First-principles data

At the PW91 level, ThCr2Si2-type BaPd2As2 (100) (4.5 Å film) (remark: doubtful) shows an electronic DOS in a window of about ±0.2 eV centered on the Fermi energy of 0.556 states/eV per atom. According to PBE, the (11-20) surface of hexagonal MnCoGe (P63/mmc) (4.1 Å film) has an electronic DOS in a window of about ±0.2 eV centered on the Fermi energy of 0.823 states/eV per atom, a spin polarization near the Fermi level of -17.28 % and a maximum local spin moment of 2.971 μB. According to PBE, face-centered cubic Au (311) (6.2 Å film) has an electronic DOS in a window of about ±0.2 eV centered on the Fermi energy of 0.315 states/eV per atom. According to LDA, a slab cut parallel to the (110) plane of Al1 Ru1 (about 12 Å thick, with Zr for the outermost Al) has an electronic DOS in a window of about ±0.2 eV centered on the Fermi energy of 0.769 states/eV per atom. At the PBEsol level, the (100) surface of CoPtNi (P4/nmm) (5.3 Å film) (remark: doubtful) shows an electronic DOS in a window of about ±0.2 eV centered on the Fermi energy of 1.447 states/eV per atom, a spin polarization near the Fermi level of -66.50 % and a maximum local spin moment of 1.867 μB. At the r2SCAN level, CuSnO2 (P4mm) (remark: doubtful) shows an electronic DOS in a window of about ±0.2 eV centered on the Fermi energy of 0.267 states/eV per atom. According to revPBE, Ge2 Ir1 Ni1 (100) (Pmn2_1) (7.3 Å film) has an electronic DOS in a window of about ±0.2 eV centered on the Fermi energy of 0.596 states/eV per atom. According to PBE, Al2 Ni1 (Immm) has an electronic DOS in a window of about ±0.2 eV centered on the Fermi energy of 0.267 states/eV per atom and an average Fermi velocity of 7.788 10⁵ m/s. At the BLYP level, B20 MnSi (001) (8.9 Å film) shows an electronic DOS in a window of about ±0.2 eV centered on the Fermi energy of 0.548 states/eV per atom, a spin polarization near the Fermi level of -41.90 % and a maximum local spin moment of 2.844 μB. According to RPBE, Mo2 N1 (11-20) (R-3m) (5.8 Å film) has an electronic DOS in a window of about ±0.2 eV centered on the Fermi energy of 0.693 states/eV per atom. At the PBE level, KYAl8 (C2/m) shows an electronic DOS in a window of about ±0.2 eV centered on the Fermi energy of 0.284 states/eV per atom. According to LDA, MgIn (P4/mmm) has an electronic DOS in a window of about ±0.2 eV centered on the Fermi energy of 0.388 states/eV per atom and an average Fermi velocity of 13.28 10⁵ m/s.